Computed values

| Compound | Symmetry | System | Functional | Remark | Result |
|---|---|---|---|---|---|
| tetragonal Nb4VRh5 | P4/mmm, no. 123 | -0.75% biaxial strain in the (001) plane | r2SCAN meta-GGA | - | lattice constant a 2.810 Å; lattice constant c 19.10 Å; density 10.32 g/cm³; mean distance to the nearest neighbour 2.726 Å; shortest distance from V to its first shell of neighbours 2.596 Å; longest distance from V to its first shell of neighbours 2.810 Å |
| trigonal Hg8SSe7 | P3m1, no. 156 | - | r2SCAN meta-GGA | - | density 7.763 g/cm³; mean distance to the nearest neighbour 2.660 Å; lattice constant a 4.355 Å; lattice constant c 28.51 Å; mean distance from the Hg site to its 4 nearest neighbours 2.669 Å |
| ilmenite-type magnesium metagermanate | R-3, no. 148 | -0.5% uniaxial strain along [1-100] | mBJ | doubtful | hole mass (harmonic mean over directions) 2.202 m_e |
| tetragonal Mn2In3 | P4/m, no. 83 | - | HISS | not the ground state | density of states within about 0.2 eV of the Fermi level 0.310 states/eV per atom; spin polarisation near the Fermi level -9.94 %; largest spin moment on one atom 4.598 μB |
| ScPO4 | Cmcm | - | DFT (PBEsol) | - | elastic Debye temperature 626.2 K |
| rhombohedral Nb6Pt7 | R-3m, no. 166 | - | DFT (PBEsol) | without LO-TO splitting | highest zone-center phonon 275 cm⁻¹ |
| trigonal AlSiO3 | P-31m, no. 162 | +1% uniaxial strain along [1-100] | DFT (PBEsol) | doubtful | electron effective mass 1.06 electron masses |
| monoclinic Ni2CuAl | P2/m, no. 10 | - | EAM (force field) | doubtful: it relaxed to a cell whose proportions differ from the given one's by over 8% | bulk modulus 72 GPa |